DFT results

Within r2SCAN+rVV10, a surface Al atom (bonded to F and 3 O; 1.6 Å below the adsorbate-free surface's top heavy atom) beside intact adsorbed AlEt3 on a-Al2O3 with F coverage of 7.2 nm⁻² (coverage 0.90 per nm²) (remark: one small patch, and a learned potential made the glass; the surface is metastable, as it has a lower form; partly dissociated, with a bond stretched by over 18%; a bond of the surface opens) is found to have a d(Al–F) of 1.66 Å, a shortest Al–O bond of 1.77 Å and a maximum bond distance r_max(Al–O) of 1.85 Å.